According to rev-vdW-DF2, the reaction WCl5(g) + 9/2 SiH4(g) → WSi2(s) + 5/2 SiCl2(g) + 9 H2(g) (remark: this method missed its lab check, putting depositions too far uphill) has an electronic reaction energy ΔEr of -1.15 eV, a reaction free energy ΔG(T = 200 °C, pi = 1 bar for each gas) of -4.84 eV, a reaction free energy ΔG(T = 300 °C, pi = 1 bar for each gas) of -5.53 eV and a reaction free energy ΔG(T = 400 °C, pi = 1 bar for each gas) of -6.24 eV.
According to RPBE//r²SCAN+rVV10, the removal of one surface atom as H2O(g) on initially clean monoclinic HfO₂(1̄11) with 3.1 HF per nm² adsorbed (in-plane supercell area: 1.31 nm2) (remark: not checked against measurements; a rebuilt layer, which a real surface needn't reach; an upper bound) has a removal energy at the easiest site found, with any ligands taken from the surface of 0.83 eV.
At the r²SCAN level, Zn on Nb's site in Nb (Im-3m) (remark: the same calculation in PBEsol missed its lab check) shows a relaxation volume of -3.7 Å³, a formation energy sensitivity to equibiaxial tensile strain in the (110) plane, ∂E_form/∂ε of 19 meV/% and a ∂E_form/∂ε for [100] uniaxial loading with free lateral relaxation, tensile strain positive of 12 meV/%.
At the r²SCAN+rVV10 level, the etch step HBr(g) → Br (on 1 Ga) + H (on 1 O) (HBr splitting its H-Br bond, starting over Ga and O) on fluorinated β-Ga2O3(010), with 2.9 terminal F and 8.7 bridging F per nm² (1.37 nm² cell) (remark: the surface is metastable, as it has a lower form) shows a zero-point energy correction to the barrier relative to the adsorbed reactant of -0.05 eV, a change in zero-point energy from the separated reactants to the transition state of 0.01 eV, a zero-point vibrational energy (ZPVE) correction to the pre-reaction adsorption energy of 0.05 eV and a zero-point energy difference, product minus isolated reactants of 0.16 eV.
At the r²SCAN level, an O atom (bonded to 1 In and 2 Ga; 3.16 Å from the defect) at an O vacancy (charge +2; the missing O was bonded to 1 In, 1 Ga and 1 Zn; nearest metals Ga at 2.2 Å, In at 2.3 Å, Zn at 2.3 Å, Zn at 2.7 Å and Zn at 3.2 Å) in non-crystalline InGaZnO₄ formed by cooling at 3 kelvin per picosecond (remark: such values missed their lab check; a learned potential made the glass) shows a ¹⁷O quadrupolar coupling constant C_Q of 4.93 MHz and an EFG asymmetry parameter η of 0.57.
At the GGA-PBEsol level, interstitial Ta diffusion in diamond cubic silicon (path: the lowest for long-range travel, charge +1) shows an activation barrier for hopping of 2.49 eV.
According to HSE06 on r²SCAN geometries, an O atom (bonded to 1 Ga and 2 Zn; 3.15 Å from the defect) at an O vacancy holding one H (charge -1; as H on metal; the missing O was bonded to 1 Ga and 3 Zn; nearest metals Zn at 1.5 Å, Zn at 1.6 Å, Zn at 1.8 Å, Zn at 2.0 Å and Zn at 3.3 Å) in amorphous Ga-Zn oxide (Ga:Zn = 1:2) (remark: such values missed their lab check; a learned potential made the glass; metals trap two of the electrons, and in HSE06 such forms are almost never as stable as charge +1; the sign means little, as η is near 1) has a ¹⁷O quadrupolar coupling constant C_Q of -4.43 MHz.
At the r²SCAN+rVV10 level, one Ar atom in a-SiC:H (42 at.% H, Si₄₀C₄₄H₆₀) (lowest-energy interstitial site of one cell, centre 2.26 Å from the nearest pristine host atom, shortest contact with the host Ar···H 2.44 Å, static configuration) (remark: the glass is a bond-switching model) shows a Bader charge on Ar of -0.02 e, a largest single-atom displacement of the glass network of 0.19 angstrom and an energy cost of deforming the glass of 0.06 eV.
According to r²SCAN, an O atom (bonded to 3 In and 1 Ga; 3.16 Å from the defect) at an O vacancy (charge +2; the missing O was bonded to 2 In and 1 Ga; nearest metals Ga at 1.9 Å, In at 2.2 Å, In at 2.2 Å, In at 3.4 Å and In at 3.8 Å) in amorphous In-Ga-Zn oxide (In:Ga:Zn = 3:1:1) (remark: not checked against measurements; a learned potential made the glass; includes a lasting rearrangement of the glass; without the cell's charged background, about 0.2 eV higher per unit of positive charge; with the core hole its sign may differ) has an O 1s binding energy shift in the initial-state approximation, relative to the O mean in the pristine film of 1.16 eV and a ΔEB(O 1s, initial state) with respect to the same site in the defect-free cell of 0.30 eV.
According to PBE0-D4//rev-vdW-DF2, solid-phase GeBr₄ (molecular crystal, space group Pa-3, 8 formula units per primitive cell) (remark: the same calculation in rev-vdW-DF2 missed its lab check on differences between like compounds; melting and decomposition are ignored) has a log10 of the vapor pressure in Pa at -50 °C of -2.3, a log10 of the vapor pressure in Pa at 0 °C of 0.6, a log10 of the vapor pressure in Pa at 25 °C of 1.7, a log10 of the vapor pressure in Pa at 50 °C of 2.6 and a temperature giving 1 Torr saturation vapor pressure over the solid of 310 K.
According to detailed balance with unit sticking on rev-vdW-DF2, Al(CH₃CH(CH₂)CH₃)2I on Al-terminated Al₃Ta(110) (remark: this method missed its lab check on binding energies; some starts fell apart, so it may be short-lived) has a log10 k_des (s⁻¹) at 200 °C of 1.6, a log10 k_des (s⁻¹) at 300 °C of 4.6 and a log10 k_des (s⁻¹) at 400 °C of 6.7.
According to HSE06 on r²SCAN+rVV10 geometries, Al₀.₆₇Sc₀.₃₃N in the NaCl (B1) structure containing 8.33% indium on the metal sites (zero stress, one Al₂₈Sc₁₆In₄N₄₈ special quasirandom structure (SQS)) (remark: not checked against measurements) has a highest occupied level relative to that of the wurtzite phase, aligned at the anions of 0.93 eV and a conduction band edge position relative to the wurtzite conduction band edge, aligned at the anions of -0.64 eV.
According to ωB97M-V//ωB97X-D3(BJ), the gas-phase reaction GeO(OH)⁻ → GeO⁻ + OH (remark: not checked against measurements) has a D(0 K) of 4.38 eV.
At the r²SCAN+rVV10 level, a surface Al atom (bonded to 3 N, and to N of the adsorbate; 0.1 Å below the adsorbate-free surface's top heavy atom) beside intact adsorbed aniline on bare AlN (101̄0) substrate (areal coverage of 1.08 per square nanometer) shows a shortest Al–N bond length of 1.79 angstrom, a longest Al–N bond length of 1.87 angstrom and a d(Al–N_ads) of 2.03 angstrom.
According to r²SCAN-D4//ωB97X-D3(BJ), gaseous TiCl2I (name: dichloroiodotitanium) has a vertical ionization energy of 8.53 eV.
According to r²SCAN-D4//ωB97X-D3(BJ), gaseous SnCl2(OH) (name: dichloro(hydroxo)tin) (remark: not checked against measurements) has a vertical ionization energy of 9.40 eV, an AIE of 8.59 eV, an E(neutral) − E(anion) with both at the neutral equilibrium geometry of 2.81 eV, an EA (adiabatic) of 3.67 eV and an anion VDE of 4.20 eV.
At the r²SCAN+rVV10 level, antipolar orthorhombic (Pbca) ZrO2 with Gd on 3.12% of the cation sites and F on 1.56% of the anion sites (stress-free, one quasi-random Zr31GdO63F cell) shows a cell volume per cation of 33.89 Å³.
According to r²SCAN on r²SCAN+rVV10 geometries, a Ga atom (in C2H6Ga; bonded to 2 C, and to Ge of the surface) of reacted GaMe3 (split into C2H6Ga (on Ge) and CH3 (on Si)) on dimerized (100) surface of Si₀.₅Ge₀.₅ with (2×1) periodicity and one hydrogen atom adsorbed on each dimer atom (areal coverage of 0.82 per square nanometer) (remark: one random arrangement of the alloy; other products may be lower) has a Bader atomic charge q(Ga) in the electronic ground state of 1.02 e, a Bader atomic charge q(Ga) in the core-hole final state, hole charge counted of 1.08 e and a Bader electrons gained by the adsorbate upon core-hole creation (overestimates the charge transfer) of 0.57.
According to PBE0-D3(BJ)//ωB97X-D3(BJ), the reaction CHF₂CH₂(g) → C₂H₃F(g) + F(g) (parent molecule: 2,2-difluoroethyl radical) (remark: not checked against measurements) has a 0 K bond dissociation energy of 2.37 eV.
At the B2GP-PLYP-D3(BJ)//ωB97X-D3(BJ) level, gaseous CoBr (name: cobalt monobromide) (remark: not checked against measurements; a ground state's spin is unsure; spin-contaminated; an electronic state is unsure) shows an anion VDE of 1.88 eV.
At the HSE06 on r²SCAN+rVV10 geometries level, zinc-blende-type AlN alloyed with Zn and Zr at cation fractions of 8.33% and 8.33%, respectively (zero stress, one Al₄₀Zn₄Zr₄N₄₈ special quasirandom structure (SQS)) (remark: this method missed its lab check) shows a theoretical band gap (counting any defect levels) of 3.04 eV.
At the r²SCAN-D4//ωB97X-D3(BJ) level, the gas-phase DI channel e⁻ + CoBr(CO)₂ → 2e⁻ + Co(CO)₂⁺ + Br (remark: not checked against measurements) shows a thermodynamic energy threshold E_thr at 0 K of 10.71 eV.
At the optB88-vdW//rev-vdW-DF2 level, the reaction AlH(MeCp)* → AlH* + (MeCp)* on Al/Sc-terminated Al3Sc(111) (remark: the same calculation in rev-vdW-DF2 missed its lab check) shows an intrinsic activation energy of the surface step, from the adsorbed reactant of 0.58 eV.
At the GGA-PBEsol level, La,Ce-codoped polar orthorhombic (Pca2_1) HfO₂ with La on 6.25% and Ce on 3.12% of the cation sites and compensating vacancies on 1.56% of the O sites (zero pressure, single Hf₂₉La₂CeO₆₃ SQS realization, uniform (no nucleation or domain walls) switching via Pbcm with through-plane O displacement past the cations) (remark: not checked against measurements) shows a polarization reversal barrier of 147.3 meV per formula unit, an energy of the switched state relative to the initial state, with the dopant sites unchanged of -1.1 meV per formula unit and a ½ΔP on switching, c-axis component of 69.0 μC/cm².